First-principles data

formula & symmetry & case & functional & remark & ΔH_f [eV per atom] \\
\hline
LiGa2PSe2 & #119 & - & DFT (r2SCAN) & - & -0.87 \\
SrLa2Al2Ge4 & #1 & P1-ordered & PET-MAD-S 1.6 (machine-learned potential) & - & -0.70 \\
Po2As2Se & #166 & - & PET-MAD-S 1.6+D3(BJ) (machine-learned potential) & - & 0.06 \\
Mo4SeTe7 & #6 & - & DFT (r2SCAN) & doubtful: it includes the strain energy of another functional's geometry & -0.35 \\
K2H2Te & #15 & - & AM05 & - & -0.66 \\
Si3GeO8 & #121 & - & r2SCAN+rVV10 & doubtful: it includes the strain energy of another functional's geometry & -2.56 \\
Mo3Pt5 & #123 & - & vdW-DF3-opt1 & - & -0.34 \\
CI2OS & #14 & - & HSE06+D3(BJ) & - & -0.37 \\
Co5NiGe4 & #6 & - & BEEF-vdW & doubtful: it includes the strain energy of another functional's geometry & -0.06 \\
Nb2V2Pt & #6 & Pm site ordering, fraction of unlike pairs = 55% & PET-MAD-S 1.6 (machine-learned potential) & - & -0.21 \\
WCo3 & #187 & - & OFR2 & - & 0.25 \\
LuAlB2O6 & #148 & - & SevenNet-0 (machine-learned potential) & - & -2.97 \\
Cr2TaMoC4 & #25 & - & DFT-LDA & doubtful: it includes the strain energy of another functional's geometry & -0.13 \\
NbCoNiAl & #216 & - & DFT (PBEsol) & - & -0.42 \\
HfZrW2C2N2 & #12 & - & r2SCAN+D3(BJ) & doubtful: it includes the strain energy of another functional's geometry & -0.66 \\
PtPdNiGa & #47 & - & DFT (r2SCAN) & - & -0.43 \\
NbWMn2 & #221 & - & DFT-LDA & doubtful: it includes the strain energy of another functional's geometry & -0.01 \\
Ti5Pt3 & #115 & - & DFT (r2SCAN) & - & -0.88 \\
Cd2GeS4 & #121 & - & DFT (r2SCAN) & - & -0.64 \\
MoCo7 & P-6m2 & - & vdW-DF-C09 & doubtful: it includes the strain energy of another functional's geometry & 0.00 \\
BaSrMgGa2Bi4 & Cm & - & mBEEF & doubtful: it includes the strain energy of another functional's geometry & -0.51 \\
HfPtO4 & #109 & - & DFT (r2SCAN) & - & -2.22 \\
Zn2Pd6B & #225 & - & rVV10 & doubtful: it includes the strain energy of another functional's geometry & -0.33 \\
Ni2CuIn & P4/mmm & - & PET-OMat-S (machine-learned potential) & - & -0.07 \\
In2CuO4 & #139 & - & DFT (r2SCAN) & doubtful: it includes the strain energy of another functional's geometry & -1.31 \\
Cu2C3S3 & P-1 & - & BEEF-vdW & doubtful: it includes the strain energy of another functional's geometry & 0.01 \\
rhombohedral cadmium metastannate & - & - & SevenNet-0 (machine-learned potential) & - & -1.47 \\
Ti2Ni3Cu3 & R32 & - & DFT-LDA & doubtful: it includes the strain energy of another functional's geometry & -0.29 \\
SnMoSe4 & #12 & - & PET-OMat-S (machine-learned potential) & doubtful: it includes the strain energy of another functional's geometry & -0.30 \\
Cd4SnTe5 & #166 & - & r2SCAN+SOC & doubtful: it includes the strain energy of another functional's geometry & -0.38 \\
Ta2AsP & #44 & Imm2 site ordering, fraction of unlike pairs = 33% & DFT (PBEsol) & - & -0.80 \\
Hf2NbIn & #63 & - & DFT (PBEsol) & - & -0.14 \\